When Fe4Pt [I4/m] (transition: Curie) is calculated with r²SCAN linear response, the MFA Curie temperature from linear-response J_ij is 2359 K, the θ_CW (linear response) is 2359 K, the magnon bandwidth from linear-response theory is 756 meV and the magnon stiffness (linear response) is 481 meV Å².

We ran r²SCAN linear response on Co8Mn3Si5 [Pm-3m] (transition: Curie) and found that its MFA Curie temperature from linear-response J_ij is 1566 K, its θ_CW (linear response) is 1252 K, its magnon bandwidth from linear-response theory is 879 meV and its magnon stiffness (linear response) is 661 meV Å².